DFT results

Boltzmann equation in r²SCAN gives Zr₃Ga₄O₁₂ (space group C2/m) (temperature: 300) a direction-averaged lattice contribution to the thermal conductivity at 300 K from Boltzmann transport theory at the r2SCAN level of 6.73 W m⁻¹ K⁻¹, a r2SCAN phonon thermal conductivity κph in the direction of poorest heat conduction at 300 K of 4.30 W m⁻¹ K⁻¹, a κL,max/κL,min at 300 K (r2SCAN, BTE) of 2.26, a mean fractional phonon linewidth at T = 300 K from r²SCAN Boltzmann transport calculations of 2.18 % and a r2SCAN BTE coherent share of κ_lat at 300 K of 7.44 %.
Boltzmann equation in r²SCAN gives TaCuAg₂Te₄ (space group P-42m) (temperature: 300) a direction-averaged lattice contribution to the thermal conductivity at 300 K from Boltzmann transport theory at the r2SCAN level of 2.66 W m⁻¹ K⁻¹, a lattice thermal conductivity along the least conductive direction at 300 K (BTE, r2SCAN) of 2.38 W m⁻¹ K⁻¹, a κL,max/κL,min at 300 K (r2SCAN, BTE) of 1.36, a mean fractional phonon linewidth at T = 300 K from r²SCAN Boltzmann transport calculations of 2.46 % and a r2SCAN BTE coherent share of κ_lat at 300 K of 1.49 %.
Boltzmann equation in r²SCAN gives Be₄ZnS₅ (space group I-4) (temperature: 300) a direction-averaged lattice contribution to the thermal conductivity at 300 K from Boltzmann transport theory at the r2SCAN level of 29.41 W m⁻¹ K⁻¹, a r2SCAN phonon thermal conductivity κph in the direction of poorest heat conduction at 300 K of 29.4 W m⁻¹ K⁻¹, a κL,max/κL,min at 300 K (r2SCAN, BTE) of 1.00, a mean fractional phonon linewidth at T = 300 K from r²SCAN Boltzmann transport calculations of 0.49 % and a r2SCAN BTE coherent share of κ_lat at 300 K of 0.54 %.
Boltzmann equation in r²SCAN predicts that ZnWN2 (space group P3m1) (temperature: 300) (remark: without scattering by electrons) has a direction-averaged lattice contribution to the thermal conductivity at 300 K from Boltzmann transport theory at the r2SCAN level of 22.10 W m⁻¹ K⁻¹, a r2SCAN phonon thermal conductivity κph in the direction of poorest heat conduction at 300 K of 9.28 W m⁻¹ K⁻¹ and a κL,max/κL,min (r2SCAN, 300 K) of 3.1.
Boltzmann equation in r²SCAN gives Mn₂HgS₃ (space group P3m1) (temperature: 300) (remark: without scattering by spins) a direction-averaged lattice contribution to the thermal conductivity at 300 K from Boltzmann transport theory at the r2SCAN level of 1.72 W m⁻¹ K⁻¹, a r2SCAN phonon thermal conductivity κph in the direction of poorest heat conduction at 300 K of 0.37 W m⁻¹ K⁻¹ and a κL,max/κL,min (r2SCAN, 300 K) of 6.4.
Boltzmann equation in r²SCAN+rVV10 gives Cd₃Hg₃CsGeAs₃Se₁₂ (space group R3) (temperature: 300) a direction-averaged lattice contribution to the thermal conductivity at 300 K from Boltzmann transport theory at the r2SCAN level of 0.52 W m⁻¹ K⁻¹, a lattice thermal conductivity along the least conductive direction at 300 K (BTE, r2SCAN) of 0.50 W m⁻¹ K⁻¹, a κL,max/κL,min at 300 K (r2SCAN, BTE) of 1.11, an average frequency-normalised phonon broadening at 300 K from r2SCAN including dispersion interactions of 2.7 % and a coherence fraction κC/(κP + κC) at 300 K in vdW-corrected r2SCAN of 21 %.
Boltzmann equation in r²SCAN predicts that SiTe₂ (silicon ditelluride) (space group Fdd2) (temperature: 300) has a direction-averaged lattice contribution to the thermal conductivity at 300 K from Boltzmann transport theory at the r2SCAN level of 0.34 W m⁻¹ K⁻¹, a lattice thermal conductivity along the least conductive direction at 300 K (BTE, r2SCAN) of 0.20 W m⁻¹ K⁻¹, a κL,max/κL,min at 300 K (r2SCAN, BTE) of 2.15, a mean fractional phonon linewidth at T = 300 K from r²SCAN Boltzmann transport calculations of 3.80 % and a r2SCAN BTE coherent share of κ_lat at 300 K of 33.00 %.
Boltzmann equation in r²SCAN gives HfPt₂O₆ (space group P4₂/mnm) (temperature: 300) a direction-averaged lattice contribution to the thermal conductivity at 300 K from Boltzmann transport theory at the r2SCAN level of 19.22 W m⁻¹ K⁻¹, a lattice thermal conductivity along the least conductive direction at 300 K (BTE, r2SCAN) of 18.53 W m⁻¹ K⁻¹, a κL,max/κL,min at 300 K (r2SCAN, BTE) of 1.11, a mean fractional phonon linewidth at T = 300 K from r²SCAN Boltzmann transport calculations of 0.76 % and a r2SCAN BTE coherent share of κ_lat at 300 K of 1.74 %.